Simulation summary

compound & case & theory & remark & result \\
\hline
amorphous SiO2 with 4.1×10¹⁴ OH/cm² & reaction O-H* + Ru(EtCp)2 → O-Ru(EtCp)* + EtCpH (Ru(EtCp)2 = bis(ethylcyclopentadienyl)ruthenium) at a full inhibitor layer of butanoic acid (bound by nPrCOOH + OH* → C4H7O2* + H2O; 3.4 per nm²), less one molecule per cell,, 1.45 nm² cell & r²SCAN+rVV10 & not checked against measurements; one patch of a glass that a learned potential made; the slab has a lower form & reaction energy from the separated reactants to the adsorbed products 0.44 eV \\
H/Si(001)-(2×1), H-covered everywhere but the reaction site & reaction Ge2H5* → GeH* + GeH4(g) (elimination from an adsorbed fragment; the group's GeH3 leaves with one of its own H atoms) at the two atoms of one dimer (Si-Ge2H5 and Si-H), 2.36 nm² cell & ωB97M-V//r²SCAN+rVV10 with a CCSD(T) cluster correction & not checked against measurements & ΔE_rxn (separated products) 1.73 eV; reaction energy to the adsorbed products, before desorption 1.43 eV; energy cost of desorbing the gaseous product from the surface 0.30 eV \\
bare W(110) & reaction [C5H4N]* + HfI4 → I* + [C5H4N]HfI3* at a full inhibitor layer of pyridine (bound by pyridine → C5H4N* + ½ H2; 4.7 per nm²), less one molecule per cell,, 1.48 nm² cell & r²SCAN+rVV10 & not checked against measurements & reaction energy from the separated reactants to the adsorbed products -1.92 eV \\
dissociation of adsorbed MoF5 into adsorbed MoF4 and F on Mo(321) & - & rev-vdW-DF2 & this method puts whole depositions too far uphill & ΔE_rxn (species adsorbed separately) -1.45 eV \\
CH2C(O)CHC(CH)O(ads) → CH2C(O)CHCO(ads) + CH(ads) on Rh(111) & - & rev-vdW-DF2 & not checked against measurements & ΔE_rxn (species adsorbed separately) -0.68 eV \\
amorphous Si3N4 with 4.3 NH2 and 4.3 NH per nm² & reaction [C5H7O2]* + Hf(NO3)4 → NO3* + [C5H7O2]Hf(NO3)3 at a full inhibitor layer of acetylacetone (enol) (bound by Hacac + NH2* → C5H7O2* + NH3; 3.4 per nm²), less one molecule per cell,, 1.16 nm² cell & r²SCAN+rVV10 & not checked against measurements; its edge-sharing tetrahedra may be unusually reactive; one patch of a glass that a learned potential made; the slab has a lower form & reaction energy from the separated reactants to the adsorbed products -1.58 eV \\
Ta(CH3OH)(CH3O)(NH)* decomposition to Ta(CH3O)(NH)* and CH3OH* over the N-terminated (10-11) facet of epsilon-TaN & - & r²SCAN+rVV10//rev-vdW-DF2 & this method puts whole depositions too far uphill & ΔE_rxn (species adsorbed separately) -0.38 eV \\
SiI2OC(CH3)(CHC(CH3)(O))(a) → SiIOC(CH3)(CHC(CH3)(O))(a) + I(a) on CoSi2 (111) with Si termination & - & optB88-vdW//rev-vdW-DF2 & not checked against measurements & ΔE_rxn (species adsorbed separately) -0.25 eV \\
amorphous HfO2 with 6.7 OH per nm² & reaction [C2H5O]* + HfCp(NMe2)3 → NMe2* + [C2H5O]Hf(C5H5)(NMe2)2 (HfCp(NMe2)3 = (cyclopentadienyl)tris(dimethylamido)hafnium) at a full inhibitor layer of ethanol (bound by EtOH + OH* → C2H5O* + H2O; 5.9 per nm²), 1.19 nm² cell & optB88-vdW//r²SCAN+rVV10 & not checked against measurements; in the adsorbed product the ligand only bridges to the surface; one patch of a glass that a learned potential made & reaction energy from the separated reactants to the adsorbed products 1.68 eV \\
Ru (0001), bare & reaction HfCp(NMe2)3 → C11H22HfN3* + H* (by C-H scission; HfCp(NMe2)3 = (cyclopentadienyl)tris(dimethylamido)hafnium) at a full inhibitor layer of iodoethane (bound by EtI → C2H4* + I* + ½ H2; 2.5 per nm²), 1.57 nm² cell & rev-vdW-DF2//r²SCAN+rVV10 & not checked against measurements; a product has no bond to the surface, and might desorb & reaction energy from the separated reactants to the adsorbed products -0.13 eV \\
dissociation of adsorbed HCN into adsorbed CN and H on Ni(111) & - & rev-vdW-DF2 & not checked against measurements & ΔE_rxn (species adsorbed separately) 0.07 eV \\
otherwise H-passivated GaN(0001) slab in which one Al replaces the nearest like top-layer atom not bonded to the reactive site & reaction CH3* + H* → CH4(g) (recombinative desorption) at two neighbouring top atoms (Ga-CH3 and Ga-H), H on three top atoms in four, 1.05 nm² cell & HSE06-D3(BJ)//r²SCAN+rVV10 & not checked against measurements & ΔE_rxn (separated products) 2.28 eV; reaction energy to the adsorbed products, before desorption 2.07 eV; energy cost of desorbing the gaseous product from the surface 0.21 eV \\